Simulation summary

| Compound | Symmetry | System | Method | Remark | Formation enthalpy [eV atom⁻¹] |
|---|---|---|---|---|---|
| monoclinic ZrAg₄Te₃S | Cm | - | DFT-LDA | doubtful: it includes the strain energy of another functional's geometry | -0.31 |
| trigonal HfSnGe₂ | P3m1 | - | r2SCAN meta-GGA | - | 0.18 |
| Li2MgZnAs2 | P-4m2 | 1 + 1 superlattice | MS2 | - | -0.63 |
| hexagonal InHf₄GeN₂ | P6̄m2 | - | GGA-PBEsol | - | -1.18 |
| orthorhombic Ga₂Ca₂O₅ | Ima2 | - | r2SCAN meta-GGA | - | -2.63 |
| tetragonal V₂B | I4/mcm | - | r2SCAN meta-GGA | - | -0.61 |
| orthorhombic ZnPtZr | Cmcm | - | vdW-DF2 | - | -0.86 |
| monoclinic Ba₄PO | P2/m | - | GGA-PBEsol | - | -1.20 |
| tetragonal Au₇Mn | I4/mmm | - | MACE-MPA-0 (machine-learned potential) | doubtful | 0.00 |
| LuHfSbO6 | P312 | - | r2SCAN+D3(BJ) | - | -2.96 |
| triclinic PbZrCdO₅ | P1̄ | - | GGA-PBEsol | - | -1.84 |
| trigonal Hg₆S₂Se₃Te | P3m1 | - | mBEEF | doubtful: it includes the strain energy of another functional's geometry | -0.18 |
| orthorhombic SnHfSe₄ | Cmmm | - | GGA-PBEsol | - | -0.66 |
| orthorhombic ordered LaTa₀.₅Nb₁.₅Ir₂ | C222 | - | r2SCAN meta-GGA | - | -0.64 |
| HfCuGa | P-6m2 | - | r2SCAN-L | - | -0.40 |
| LuScTe | P4/nmm | - | SOGGA | - | -0.85 |
| tetragonal Ag₂MgGeS₄ | I4̄2m | - | r2SCAN meta-GGA | - | -0.65 |
| Mg5S4Te | R3m | - | PBEsol+D3(BJ) | - | -1.33 |
| hexagonal Ni₆ZrP₄ | P6̄m2 | - | r2SCAN-L | doubtful: it includes the strain energy of another functional's geometry | -0.60 |
| rhombohedral InGeSb₂ | R3̄m | - | LAK | - | 0.16 |
| hexagonal ordered Mg₂PtIn₀.₅Al₀.₅ | P6̄m2 | - | r2SCAN+SOC | - | -0.65 |
| trigonal Ge₃S₄Te₂ | P3m1 | - | r2SCAN+rVV10 | - | -0.16 |
| monoclinic Ta₂CdO₆ | C2/m | - | MACE-MPA-0 (machine-learned potential) | - | -2.65 |
| orthorhombic FeNiCo | Imm2 | - | r2SCAN meta-GGA | - | -0.02 |